Simulation summary

Calculations on Fe4Al3 [P1, no. 1] with r2SCAN yield an E_f of -0.18 eV per atom.
With r2SCAN, we obtain for ScAsS [Pnma, no. 62] an E_f of -1.46 eV per atom.
With r2SCAN, we obtain for beta-Ca3Al2N4 an E_f of -1.33 eV per atom.
With r2SCAN+rVV10, we obtain for YRe2 [P6_3/mmc, no. 194] an E_f of -0.21 eV per atom. When YRe2 (P63/mmc) is measured, the formation enthalpy is -32.45 kcal/mol, or -0.4691 eV/atom (298 K).
Calculations on MgMoO4 [P-1, no. 2] with HSE06 yield an E_f of -2.28 eV per atom. When MgMoO4 (C2/m) is measured, the formation enthalpy is -329.9 kcal/mol, or -2.384 eV/atom (298 K).
Calculations on Ir2BeSi [Fm-3m, no. 225] with r2SCAN yield an E_f of -0.69 eV per atom.
With r2SCAN, we obtain for Sc4SbTe3 [P6_3/mmc, no. 194] an E_f of -1.31 eV per atom.
With r2SCAN+rVV10, we obtain for LaAg(CO3)2 [Pmc2_1, no. 26] an E_f of -1.97 eV per atom.
Calculations on Bi2InS4I [C2/m, no. 12] with r2SCAN+rVV10 yield an E_f of -0.56 eV per atom.
Calculations on MgV2Ru3 [P4/mmm] with r2SCAN yield an E_f of -0.36 eV per atom.
Calculations on monoclinic NbTe2 [C2/m] with r2SCAN yield an E_f of -0.54 eV per atom.
Calculations on Y5Se2 [C2/c, no. 15] with LDA yield an E_f of -1.00 eV per atom.